compound & space group & case & method & remark & calculated band gap [eV] \\
\hline
Ca2BiVO6 & Cmc2_1 & - & HSEsol & - & 4.24 \\
δ-Pd2Al3 & P-3m1 & - & MS2 & - & 0.00 \\
CsHfReN4 & Pna2_1 & - & HSE06 & - & 2.91 \\
MgAl2Te4 & I-42m & - & r2SCAN+rVV10 & - & 1.95 \\
Ca2HoTaO6 & P2_1/c & - & HSE06 & 4f levels left out & 5.72 \\
Ca7AgAl17Se32 & P1 & - & HSE06 & - & 2.48 \\
Pt2W3O12 & Cmm2 & - & r2SCAN & - & 0.57 \\
AlV2Se4 & P2_1/m & - & r2SCAN+rVV10 & - & 0.00 \\
WTeSe & Pnnm & - & HSE06 & - & 1.33 \\
Ba2CaB2N4 & R-3m & start: r²SCAN & GW (G0W0 from r2SCAN) & - & 3.88 \\
Ti2Ir4CuGa & P4/mmm & - & r2SCAN & - & 0.00 \\
KNbN2 & Pna2_1 & - & HSE06 & - & 2.93 \\
AgSO4 & Pnma & - & HSE06 & - & 1.77 \\
SbO(AsO4) & P4/n & - & r2SCAN+rVV10 & - & 2.42 \\
Zn2MnTe3 & Cmc2_1 & - & HSE06 & - & 2.63 \\
SiS2 & Pn-3m & - & HSE06 & - & 4.05 \\
MgThN2 & Imma & - & DD-RSH-CAM with spin-orbit coupling & - & 2.02 \\
Sr4Al6O13 & I-43m & - & HSE06 & - & 4.92 \\
LaTaO4 & I4_1/a & start: HSE06 & GW (G0W0 from HSE06) & - & 7.45 \\
rhombohedral CsGeBr3 & R3m & - & G0W0 with spin-orbit coupling & - & 1.94 \\
CaPdO3 & P2_1/m & - & HSE06 & - & 1.77 \\
HfGe2O6 & P-31m & - & r2SCAN & - & 4.57 \\
ScAlO3 & R3c & - & HSEsol & - & 6.70 \\
Ca4Fe14O25 & C2 & - & r2SCAN+U & - & 1.53 \\